First-principles data

## atomic H adsorbed on Si-terminated tetragonal MoSi2(112) precovered with 12.1 O per nm², 1.24 nm² cell
rev-vdW-DF2 results
remark: the surface itself rearranges; the layer has a lower arrangement that the search missed; may include a further rebuilding of the surface
Bader charge on the adsorbate (net): -0.39 e
ΔΦ (after minus before adsorption): 0.05 eV
highest unscaled harmonic adsorbate frequency ω_max: 1680 cm^-1

## amorphous In-Ga-Zn-O (In:Ga:Zn = 1:1:4), Zn atom (bonded to 4 O; 2.81 Å from the defect) at an O vacancy holding one H (charge -1; as H on metal; the missing O was bonded to 4 Zn; nearest metals Zn at 1.9 Å, Zn at 2.1 Å, Zn at 2.1 Å, Zn at 2.8 Å and Zn at 3.0 Å)
r²SCAN results
remark: such values missed their lab check; a learned potential made the glass; it may ionize in a larger cell; metals trap two of the electrons, and in HSE06 such forms are almost never as stable as charge +1
⁶⁷Zn quadrupolar coupling constant C_Q: 20.3 MHz
EFG tensor asymmetry: 0.17

## gas-phase electron-impact dissociative ionization e + Mo(OH)4 → Mo(OH)3⁺ + OH + 2e
r2SCAN-D4//ωB97X-D3(BJ) results
remark: not checked against measurements; a ground state's spin is unsure
thermodynamic threshold energy at 0 K: 11.04 eV

## amorphous In-Ga-Zn oxide (In:Ga:Zn = 1:4:1), Ga atom (bonded to 4 O; 2.77 Å from the defect) at interstitial H (charge +1; as a hydroxyl; nearest metals Ga at 2.4 Å, Ga at 2.6 Å, In at 2.6 Å, Ga at 2.8 Å and Ga at 2.9 Å)
LAK on r2SCAN geometries results
remark: such values missed their lab check; a learned potential made the glass; includes a lasting rearrangement of the glass
nuclear quadrupole coupling constant C_Q of ⁷¹Ga: -15.9 MHz

## V_O defect in amorphous In-Zn oxide, In/Zn = 1/2, independent structural model 6 with 156 atoms
HSE06 + transition-state theory with r2SCAN prefactors results
remark: a learned potential made the glass; not checked against measurements; the highest saddle's energy is only estimated
log D (base 10, D in cm²/s) at 400 °C with E_F pinned at the CBM and trapping in the 0 charge state: -10.2

## gas-phase dissociation Rh(iPr-amd)⁻ → Rh + iPr-amd⁻, iPr-amd: N,N'-diisopropylacetamidinato
ωB97M-V//ωB97X-D3(BJ) results
remark: not checked against measurements; a ground state's spin is unsure; an atom's spin-orbit lowering may be too small
D(0 K): 1.54 eV

## zinc-blende GaAs (space group F-43m, #216), Ga-site vacancy, charge -1, spin 1, about C3v symmetry, nucleus: Ga with 4 As at 2.43 to 2.48 Å, 4.58 Å from the atom with the most spin, mean of 3 alike
DD-PBE0 on HSE06 geometries results
remark: probably depends on the cell's size
Voronoi spin population of the atom: 0.007 electrons

## c-Si, C on a lattice site next to As on a lattice site, lowest-energy structure taken separately for each charge
HSE results
relaxation volume in charge state -1 with the Fermi level at the valence band maximum: -16.5 Å³
charge-state -1 relaxation volume, Fermi level pinned to the conduction band edge: -13.7 Å³
slope of defect formation energy vs. (001) biaxial tensile strain, charge state -1, Fermi level at VBM: 127 meV/%
lowest slope of formation energy vs. tensile strain among defect orientations, uniaxial stress along [110], charge -1, Fermi level at the valence band maximum: -14 meV/%
formation energy change per unit tensile strain under [110] uniaxial stress, highest value over orientations, q = -1, E_F at the valence band maximum: 133 meV/%

## amorphous Ga2O3, H atom (neighbours Ga at 1.60 Å (which has 4 O), Ga at 2.14 Å (5 O), Ga at 2.19 Å (4 O); nearest O at 2.54 and 2.56 Å; H at 2.15 Å) at an O vacancy holding two H (charge 0; as two H on metals; the missing O was bonded to 3 Ga; nearest metals Ga at 1.7 Å, Ga at 1.9 Å, Ga at 2.1 Å, Ga at 2.9 Å and Ga at 3.2 Å)
LAK on r2SCAN geometries results
remark: such values missed their lab check, which had only other elements; a learned potential made the glass
C_Q(²H): 0.072 MHz
EFG tensor asymmetry: 0.19

## scission of surface-bound SiHOH into surface-bound OH and SiH on Mo(110)
rev-vdW-DF2 results
remark: not checked against measurements
reaction energy for separately adsorbed reactants and products: -0.31 eV

## AlN(10-10), with one NH2 on each top Al and one H on each top N, after replacing 2.2 NH2 per nm² by Cl, reaction NH2(surface) + HCl(g) → Cl(surface) + NH3(g), surface unit cell of 0.93 nm²
RPA@PBEsol//r2SCAN+rVV10 results
remark: not checked against measurements
average reaction energy from zero to this coverage: -1.02 eV

## InGaZnO4 (space group P2/m), Al on Zn's site next to a vacancy of In, with its cations ordered, in its lowest form at each charge
HSE results
remark: not checked against measurements
formation energy change ΔE_form at the VBM for defect charge -2 and a -1.5% hydrostatic change in cell volume: -79 meV
formation energy change ΔE_form at the VBM for defect charge -2 and a +1.5% hydrostatic change in cell volume: 65 meV
change in defect formation energy at -2% biaxial strain in the (001) plane for charge state -2, with the Fermi level at the VBM: -227 meV
change in defect formation energy at +2% biaxial strain in the (001) plane for charge state -2, with the Fermi level at the VBM: -12 meV
formation energy change ΔE_form at the VBM for defect charge -2 (uniaxial stress ∥ [100], -1% strain): -43 meV
formation energy change ΔE_form at the VBM for defect charge -2 (uniaxial stress ∥ [100], +1% strain): 27 meV

## step in which adsorbed CCHCHC and adsorbed O react to give adsorbed CCHCC and adsorbed OH on Co(0001)
r2SCAN+rVV10//rev-vdW-DF2 results
remark: the same calculation in rev-vdW-DF2 missed its lab check; its magnetic state may differ from rev-vdW-DF2's
activation energy relative to the separately adsorbed reactants: 1.61 eV

## ordered Ge0.25Si0.75 (space group P-4m2, #115), Ge-site Pt, alloy with an ordered atomic arrangement
r2SCAN with HSE06 band edges results
remark: this method missed its lab check on levels
ZPL energy for electron capture by the +1 charge state: 0.67 eV
Franck–Condon shift for electron capture at charge +1: 0.14 eV
avg. phonon energy (e⁻ capture at q = +1): 32 meV
Huang–Rhys factor (lower bound) for electron capture in the +1 charge state: 4.3
classical electron capture barrier ΔE_b (initial charge +1): 0.52 eV
emission FWHM at room temperature for electron capture in charge state +1: 0.21 eV

## dried a-SiO2 with strained, exposed Si atoms and 1.4 free OH groups per nm², surface O atom (bonded to Si, and to C of the adsorbate; 0.2 Å below the adsorbate-free surface's top heavy atom) beside reacted butanal (inserted into a surface Si-O bond), coverage 0.69 × 10¹⁴ cm⁻²
r2SCAN ΔSCF on r2SCAN+rVV10 geometries results
remark: its lab check passed, but had no case like this; one small patch, and a learned potential made the glass; the surface is metastable, as it has a lower form; other products may be lower
E_B(O 1s) (adsorbate-free surface E_vac = 0, calibrated to one experimental line): 538.12 eV
O 1s relative binding energy (substrate line set to zero): -0.04 eV
initial-state contribution to the O 1s core-level shift relative to the substrate peak: -0.06 eV
final-state contribution to the O 1s core-level shift relative to the substrate peak: 0.02 eV

## reaction Ru(C2H5)Cp(CO)2* → Ru(C2H4)Cp(CO)2* + H* on Ru(0001) precovered with 1.3 (Cp) per nm², 1.59 nm² surface supercell
harmonic transition-state theory on optB88-vdW//rev-vdW-DF2 results
remark: the same calculation in rev-vdW-DF2 missed its lab check on clean surfaces' barriers; may be too fast, as any rise to the separated fragments isn't counted
log₁₀ of the forward rate constant k_f (s⁻¹) at 200 °C: 4.8
log₁₀ of the forward rate constant k_f (s⁻¹) at 300 °C: 6.2
log₁₀ of the forward rate constant k_f (s⁻¹) at 400 °C: 7.1
common logarithm of the reaction probability per surface collision from the gas phase at 300 °C, layer blocking not included: 0.0

## dipolar dissociation (DD) channel e⁻ + P(SH)2 → [SH]⁻ + [P(SH)]⁺ + e⁻ (gas phase)
r2SCAN-D4//ωB97X-D3(BJ) results
remark: not checked against measurements
thermodynamic threshold energy at 0 K: 8.91 eV

## fluorinated α-Al2O3(0001) with 10.2 F/nm², reaction Al* + 3 F* + 3 CH3OH(g) → Al vacancy + Al(OCH3)3(g) + 3 HF(g) at a top Al atom (originally bonded to 3 F and 3 O), rebuilt surface, 1.37 nm² simulation cell
RPBE//r2SCAN+rVV10 results
remark: r2SCAN+rVV10 missed its lab check on which materials etch; the starting site has a lower form; the surface has many rebuilt forms, and lower ones may exist
overall reaction energy per removed atom: 4.51 eV

## 8-cation-layer CeO2(110) slab (fluorite, Fm-3m) in vacuum, each face losing 1 O per 42 Å² and gaining 2 F for every O lost
r2SCAN+rVV10 results
remark: not checked against measurements
surface energy per unit area (mean of both faces, relative to the crystal and free HF and H2O at 0 K): 0.6 J m-2
energy relative to the bulk cubic (fluorite, Fm-3m) phase and free HF and H2O at 0 K: 178.7 meV per cation
ΔE per O → 2 F exchange vs. the bare slab (HF in, H2O out, negative if favorable): -2.300 eV
vacuum-level difference ΔE_vac between the two sides (absolute value): 0.00 eV
change in ionization potential relative to the bare film (from the bulk VBM, averaged over both surfaces): 2.33 eV

## cyclo[C(CCH2)CCHCHCH] adsorbed on RuSi(110) (CsCl structure) with mixed Ru/Si termination
optB88-vdW//rev-vdW-DF2 results
remark: the same calculation in rev-vdW-DF2 missed its lab check
energy of formation from CH4(g) and H2(g): 7.78 eV

## amorphous In-Ga-Zn-O (In:Ga:Zn = 2:1:3), O atom (neighbours Ga at 1.86 Å (which has 3 O), Zn at 2.02 Å (5 O), In at 2.39 Å (6 O), In at 2.41 Å (6 O); 2.91 Å from the defect) at an O vacancy (charge +1; the missing O was bonded to 1 In, 1 Ga and 2 Zn; nearest metals Ga at 1.8 Å, Zn at 2.2 Å, Zn at 2.3 Å, In at 2.5 Å and Zn at 3.5 Å)
LAK on r2SCAN geometries results
remark: a learned potential made the glass; this form is never the stable one in HSE06
s contribution to the local spin moment in the PAW sphere: 0.004 electrons
n_p↑ − n_p↓ within the atomic PAW sphere: 0.058 electrons

## gaseous HfCl3(CO), name: carbonyltrichlorohafnium
ωB97M-V//ωB97X-D3(BJ) results
remark: not checked against measurements
AIE: 7.13 eV

## pseudomorphic Nb film on Ti(0001)
r2SCAN+rVV10 results
lesser of the two principal misfit strains, relative to the layer's own bcc (110) (positive if stretched): -11.1 %
higher principal coherency strain in the film, against its own bcc (110) (positive if tensile): 8.9 %
biaxial misfit strain relative to fcc (111) at equal atomic volume (tensile positive): -0.2 %

## gaseous HfMe4
PBE0-D3(BJ) results
electric dipole moment: 0.00 D
energy of the highest occupied molecular orbital: -7.42 eV
calculated HOMO-LUMO energy gap: 7.04 eV
zero-point vibrational correction: 354.0 kJ mol⁻¹
standard molar entropy at 298 K: 434 J/(mol K)
ω of the strongest IR band (harmonic): 539 cm^-1

## reaction [Au(H2O)4]³⁺ + C2H3N3 ⇌ [Au(C2H3N3)(H2O)3]³⁺ + H2O in aqueous solution, ligand, in any protonation state: 1,2,4-triazole
r2SCAN-D4/SMD//B3LYP-D4 with 12 explicit outer waters results
remark: the same calculation in ωB97M-V/SMD missed its lab check; the method's mean absolute error on like measurements is 1.9 log units
log K for binding at 25 °C: 8.0

## amorphous InZnO_x (In/Zn = 5/1), In atom (bonded to 6 O; 3.54 Å from the defect) at an O vacancy holding two H (charge 0; as two H on metals; the missing O was bonded to 4 In and 1 Zn; nearest metals Zn at 1.7 Å, In at 2.4 Å, In at 2.6 Å, In at 2.7 Å and In at 2.7 Å)
r²SCAN results
remark: such values missed their lab check, which had only other elements; a learned potential made the glass
¹¹⁵In C_Q: -215 MHz
EFG tensor asymmetry: 0.04

## isolated system of one neutral gallium atom and one neutral arsenic atom, energies in the center-of-mass system, collision at zero impact parameter, lowest state found
scalar-relativistic CCSD(T) results
remark: not checked against measurements
r_min(E = 1 eV): 1.786 angstrom
r_min(E = 3 eV): 1.677 angstrom
r_min(E = 10 eV): 1.486 angstrom
r_min(E = 30 eV): 1.262 angstrom
r_min(E = 100 eV): 1.005 angstrom
r_min(E = 300 eV): 0.799 angstrom

## CH3 adsorbate on Ir(111) precovered with ethylcyclopentadienyl at an areal density of 1.9 nm⁻², 1.61 nm² surface supercell
RPBE//rev-vdW-DF2 results
remark: the same calculation in rev-vdW-DF2 missed its lab check on clean surfaces
surface binding energy of the adsorbate, E_b (negative if bound): -1.83 eV

## a single Fe adatom on bare TiN(111), ending in Ti
rev-vdW-DF2 results
remark: the program warned about an electronic state; functionals disagree on its spin
shortest adatom–Ti bond length at the saddle point of the hop with the lowest activation energy: 2.31 angstrom
Δz from the clean surface's topmost atom, at the saddle point of the hop with the lowest activation energy: 1.77 angstrom
q_Bader at the saddle point of the easiest hop: -0.74 e
magnitude of the adatom's Hirshfeld magnetic moment (spin only) at the easiest hop's transition state: 1.99 Bohr magnetons

## isolated system of one neutral beryllium atom and one neutral bromine atom, energies in the center-of-mass system, collision at zero impact parameter, lowest state found
scalar-relativistic ωB97M-V results
remark: not checked against measurements
r_min(E = 1 eV): 1.451 angstrom
r_min(E = 3 eV): 1.382 angstrom
r_min(E = 10 eV): 1.232 angstrom
r_min(E = 30 eV): 1.023 angstrom
r_min(E = 100 eV): 0.740 angstrom
r_min(E = 300 eV): 0.520 angstrom

## interstitial Cs in amorphous InGaZnO4, defect charge +1, E_F at mid-gap, mean over cells (lowest-energy site in each)
HSE06 on r2SCAN geometries results
remark: not checked against measurements; a learned potential made the glass
E_sol (ref. free Cs atom): -1.72 eV

## reaction Ir(CO)2(NO)(g) + e⁻ → Ir(CO)2(g) + NO⁻(g)
r2SCAN-D4//ωB97X-D3(BJ) results
remark: not checked against measurements
thermodynamic threshold energy at 0 K: 2.30 eV